| compound | space group | case | theory | remark | result |
|---|---|---|---|---|---|
| 4H-SiC | P63mc | carbon-site cadmium, 4H, C(h) site, neutral charge state, 2 unpaired electrons | hybrid DFT (HSE06) | its small supercell probably lowers the symmetry; from a small supercell, whose images affect the defect strongly | shortest Cd–Si interatomic distance 2.25 Å; Cd–Si stretching force constant for the nearest Si atom 15.7 eV/Å²; d(Cd–Si) for the 2nd–4th nearest Si atoms 2.28 Å; radial force constant kr between Cd and each of the 2nd to 4th closest neighbouring Si atoms 12.8 eV/Å² |
| amorphous SiOₓ with x = 1.75 (modelled as Si40O70) | - | reaction Si-O + H2 → Si-H + H-O of one molecule with one Si-O bond, at one 1.62 Å bond picked as typical, with the attacked Si bonded to 4 O, and the leaving O to 2 Si at an angle of 125° to the bond | transition-state theory on r²SCAN+rVV10 | not checked against measurements; the glass is a bond-switching model; may be several orders of magnitude too high; no tunnelling or back reaction | log10 of the rate constant in s⁻¹ from the pre-reaction complex at 25 °C -24.9; log10 of the reaction rate per bond in s⁻¹ at 25 °C, in equilibrium with the gas at 1 bar -39.2 |
| Cu(CF3C(O)CC(CF3)O)(hfac) adsorbed on Al/Cu-terminated η2-CuAl(001) (axes b < c < a) | - | hfac: hexafluoroacetylacetonate | rev-vdW-DF2 | some starts fell apart, so it may be short-lived | net Bader charge of the adsorbate -3.76 e; change in work function due to adsorption of one adsorbate per 1.48 nm² 1.30 eV; highest-frequency harmonic mode of the adsorbate 3100 cm-1 |
| gas-phase addition WO2Cl2 + SiCl(CH3)3 → WO(Si(CH3)3(O))Cl3 | - | - | ωB97X-D3(BJ) | - | entropy of reaction at 298 K and 1 bar -172.3 J/(mol K); ZPE correction to ΔH_rxn 4.4 kJ/mol |